First-principles data

* the gas-phase dissociation Ta(NEtMe)2 → Ta(NEtMe) + NEtMe: ωB97M-V//ωB97X-D3(BJ) (remark: not checked against measurements) dissociation energy at 0 K 3.92 eV
* gas-phase dissociation SnH3(tBu) → SnH3 + tBu: PBE0-D3(BJ)//ωB97X-D3(BJ) (remark: not checked against measurements) dissociation energy at 0 K 2.34 eV
* gas-phase bond fission of WS3 yielding WS2 + S: CCSD(T)//ωB97X-D3(BJ) (remark: not checked against measurements; some of this molecule's thresholds have a large triples correction; a ground state's spin is unsure) dissociation energy at 0 K 4.82 eV
* gas-phase dissociation PEt → P + C2H5: B2GP-PLYP-D3(BJ)//ωB97X-D3(BJ) (remark: not checked against measurements) dissociation energy at 0 K 2.54 eV
* gas-phase dissociation SiCl(OEt) → SiCl + OEt: PBE0-D3(BJ)//ωB97X-D3(BJ) (remark: not checked against measurements; a structure keeps a stray imaginary mode) dissociation energy at 0 K 4.54 eV
* reaction PtBr2(CO)2(g) → PtBr2(CO)(g) + CO(g): r²SCAN-D4//ωB97X-D3(BJ) (remark: not checked against measurements) dissociation energy at 0 K 1.90 eV
* gas-phase dissociation Si(CH2Ph)F3 → SiF3 + CH2Ph: ωB97M-V//ωB97X-D3(BJ) (remark: not checked against measurements) dissociation energy at 0 K 3.83 eV
* gas-phase dissociation Ta(NtBu)(NH2) → Ta(NH2) + NtBu: B2GP-PLYP-D3(BJ)//ωB97X-D3(BJ) (remark: not checked against measurements; spin-contaminated) dissociation energy at 0 K 6.16 eV